{"formula": "NaCl-type Ga0.75Sc0.25N with In substituting 12.5% of the cations", "case": "fully relaxed, single Ga30Sc12In6N48 SQS", "xc": "r²SCAN+rVV10", "effective coordination number of N": 5.8, "mean bond length of N [Å]": 2.164}
{"formula": "wurtzite AlN with Ca on 8.33% of the cation sites and Ti on 8.33% of the cation sites", "case": "(0001) film at -1% biaxial strain, one quasi-random Al40Ca4Ti4N48 cell", "xc": "r²SCAN+rVV10", "effective coordination number of N": 3.7, "mean bond length of N [Å]": 1.896}
{"formula": "wurtzite-type GaN with zinc substituted on 4.17% and germanium on 4.17% of the cation sites", "case": "fully relaxed, single Ga44Zn2Ge2N48 SQS", "xc": "r²SCAN+rVV10", "effective coordination number of N": 4.0, "mean bond length of N [Å]": 1.942}
{"formula": "monoclinic (P21/c) HfO2 with Ta on 6.25% of the cation sites and N on 3.12% of the anion sites", "case": "stress-free, one quasi-random Hf30Ta2O62N2 cell", "xc": "r²SCAN+rVV10", "effective coordination number of N": 3.6, "mean bond length of N [Å]": 2.114}
{"formula": "wurtzite AlN with Mg on 8.33% of the cation sites and Hf on 8.33% of the cation sites", "case": "(0001) film at -2% biaxial strain, one quasi-random Al40Mg4Hf4N48 cell", "xc": "r²SCAN+rVV10", "effective coordination number of N": 3.9, "mean bond length of N [Å]": 1.896}
{"formula": "GaN in the flat-layer P6_3/mmc-type hexagonal structure (planarity imposed), with Mg on 25% and Si on 25% of cation sites", "case": "fully relaxed, single Ga24Mg12Si12N48 SQS", "xc": "r²SCAN+rVV10", "effective coordination number of N": 3.6, "mean bond length of N [Å]": 1.912}
{"formula": "Mg-Si codoped zincblende GaN with 8.33% and 8.33% of the cations replaced, respectively", "case": "fully relaxed, single Ga40Mg4Si4N48 SQS", "xc": "r²SCAN+rVV10", "effective coordination number of N": 3.8, "mean bond length of N [Å]": 1.925}
{"formula": "Gd-doped zinc-blende Al0.83Sc0.17N (8.33% of cations replaced)", "case": "fully relaxed, single Al36Sc8Gd4N48 SQS", "xc": "r²SCAN+rVV10", "effective coordination number of N": 3.7, "mean bond length of N [Å]": 1.938}
{"formula": "layered hexagonal Al0.75Sc0.25N doped with 8.33 cat% La, held flat", "case": "fully relaxed, single Al32Sc12La4N48 SQS", "xc": "r²SCAN+rVV10", "effective coordination number of N": 4.1, "mean bond length of N [Å]": 2.013}
{"formula": "wurtzite-type GaN with lithium substituted on 4.17% and zirconium on 8.33% of the cation sites", "case": "fully relaxed, single Ga42Zr4Li2N48 SQS", "xc": "r²SCAN+rVV10", "effective coordination number of N": 3.9, "mean bond length of N [Å]": 1.959}
{"formula": "wurtzite-type AlN with gallium substituted on 12.5% and yttrium on 12.5% of the cation sites", "case": "fully relaxed, single Al36Ga6Y6N48 SQS", "xc": "r²SCAN+rVV10", "effective coordination number of N": 3.7, "mean bond length of N [Å]": 1.923}
{"formula": "wurtzite-type GaN with zinc substituted on 8.33% and silicon on 8.33% of the cation sites", "case": "(0001) film, equibiaxial strain -2%, one SQS realization, cell contents Ga40Zn4Si4N48", "xc": "r²SCAN+rVV10", "effective coordination number of N": 3.8, "mean bond length of N [Å]": 1.904}
{"formula": "wurtzite-type AlN with indium substituted on 8.33% and yttrium on 8.33% of the cation sites", "case": "fully relaxed, single Al40In4Y4N48 SQS", "xc": "r²SCAN+rVV10", "effective coordination number of N": 3.7, "mean bond length of N [Å]": 1.921}
{"formula": "layered hexagonal (held flat) Al0.67Sc0.33N with B on 8.33% of the cation sites", "case": "clamped to the wurtzite phase's (0001) plane at -3% biaxial strain, one quasi-random Al28Sc16B4N48 cell", "xc": "r²SCAN+rVV10", "effective coordination number of N": 2.8, "mean bond length of N [Å]": 1.775}
{"formula": "wurtzite-type AlN with boron substituted on 16.7% and gadolinium on 16.7% of the cation sites", "case": "fully relaxed, single Al32B8Gd8N48 SQS", "xc": "r²SCAN+rVV10", "effective coordination number of N": 2.6, "mean bond length of N [Å]": 1.750}
{"formula": "layered h-Al0.67Sc0.33N (constrained flat) with 6.25 cat.% Mg and charge-compensating nitrogen vacancies (2.08% of N sites)", "case": "fully relaxed, single Al29Sc16Mg3N47 SQS", "xc": "r²SCAN+rVV10", "effective coordination number of N": 4.6, "mean bond length of N [Å]": 2.020}
{"formula": "Gd-doped wurtzite Al0.75Sc0.25N with Gd on 8.33% of cation sites", "case": "fully relaxed, single Al32Sc12Gd4N48 SQS", "xc": "r²SCAN+rVV10", "effective coordination number of N": 3.7, "mean bond length of N [Å]": 1.951}
{"formula": "layered hexagonal (held flat) Al0.75Sc0.25N with La on 8.33% of the cation sites", "case": "clamped to the wurtzite phase's (0001) plane at +3% biaxial strain, one quasi-random Al32Sc12La4N48 cell", "xc": "r²SCAN+rVV10", "effective coordination number of N": 3.7, "mean bond length of N [Å]": 1.963}
{"formula": "wurtzite AlN with Mg on 25% of the cation sites and Ta on 12.5% of the cation sites", "case": "(0001) film at -3% biaxial strain, one quasi-random Al30Mg12Ta6N48 cell", "xc": "r²SCAN+rVV10", "effective coordination number of N": 3.8, "mean bond length of N [Å]": 1.909}
{"formula": "layered hexagonal Al0.75Sc0.25N (layers constrained to be planar) co-doped with 8.33% Hf on the cation sublattice and 8.33% C on the anion sublattice", "case": "fully relaxed, single Al32Sc12Hf4C4N44 SQS", "xc": "r²SCAN+rVV10", "effective coordination number of N": 4.4, "mean bond length of N [Å]": 2.016, "effective coordination number of C": 4.8, "mean bond length of C [Å]": 2.052}
{"formula": "wurtzite AlN with Mg on 16.7% of the cation sites and Ta on 8.33% of the cation sites", "case": "stress-free, one quasi-random Al36Mg8Ta4N48 cell", "xc": "r²SCAN+rVV10", "effective coordination number of N": 3.9, "mean bond length of N [Å]": 1.917}
{"formula": "layered hexagonal Al0.67Sc0.33N doped with 16.7 cat% In, held flat", "case": "fully relaxed, single Al24Sc16In8N48 SQS", "xc": "r²SCAN+rVV10", "effective coordination number of N": 4.4, "mean bond length of N [Å]": 2.051}
{"formula": "wurtzite-type GaN with magnesium substituted on 8.33% and germanium on 8.33% of the cation sites", "case": "fully relaxed, single Ga40Mg4Ge4N48 SQS", "xc": "r²SCAN+rVV10", "effective coordination number of N": 3.9, "mean bond length of N [Å]": 1.943}
{"formula": "Mg-Ta codoped zincblende AlN with 25% and 12.5% of the cations replaced, respectively", "case": "fully relaxed, single Al30Mg12Ta6N48 SQS", "xc": "r²SCAN+rVV10", "effective coordination number of N": 3.7, "mean bond length of N [Å]": 1.931}
{"formula": "La-doped wurtzite Al0.83Sc0.17N with La on 12.5% of cation sites", "case": "fully relaxed, single Al34Sc8La6N48 SQS", "xc": "r²SCAN+rVV10", "effective coordination number of N": 3.5, "mean bond length of N [Å]": 1.947}
{"formula": "AlN in the flat-layer P6_3/mmc-type hexagonal structure (planarity imposed), with B on 8.33% and Lu on 8.33% of cation sites", "case": "fully relaxed, single Al40B4Lu4N48 SQS", "xc": "r²SCAN+rVV10", "effective coordination number of N": 3.6, "mean bond length of N [Å]": 1.865}
{"formula": "layered hexagonal (held flat) AlN with Mg on 16.7% of the cation sites and Si on 16.7% of the cation sites", "case": "stress-free, one quasi-random Al32Mg8Si8N48 cell", "xc": "r²SCAN+rVV10", "effective coordination number of N": 4.4, "mean bond length of N [Å]": 1.931}
{"formula": "Ge-substituted Al0.67Sc0.33N in the zinc blende structure, 12.5% of cation sites, charge-balanced by empty cation sites (4.17% of cation sites)", "case": "fully relaxed, single Al24Sc16Ge6N48 SQS", "xc": "r²SCAN+rVV10", "effective coordination number of N": 3.6, "mean bond length of N [Å]": 1.940}
{"formula": "Gd-doped zinc-blende Al0.67Sc0.33N (16.7% of cations replaced)", "case": "fully relaxed, single Al24Sc16Gd8N48 SQS", "xc": "r²SCAN+rVV10", "effective coordination number of N": 3.6, "mean bond length of N [Å]": 2.001}
{"formula": "wurtzite-type GaN with magnesium substituted on 16.7% and titanium on 16.7% of the cation sites", "case": "(0001) film, equibiaxial strain -2%, one SQS realization, cell contents Ga32Mg8Ti8N48", "xc": "r²SCAN+rVV10", "effective coordination number of N": 3.9, "mean bond length of N [Å]": 1.941}
{"formula": "wurtzite-type GaN with strontium substituted on 8.33% and tin on 8.33% of the cation sites", "case": "fully relaxed, single Ga40Sr4Sn4N48 SQS", "xc": "r²SCAN+rVV10", "effective coordination number of N": 3.7, "mean bond length of N [Å]": 1.969}
{"formula": "wurtzite-type GaN with magnesium substituted on 25% and germanium on 25% of the cation sites", "case": "fully relaxed, single Ga24Mg12Ge12N48 SQS", "xc": "r²SCAN+rVV10", "effective coordination number of N": 3.8, "mean bond length of N [Å]": 1.940}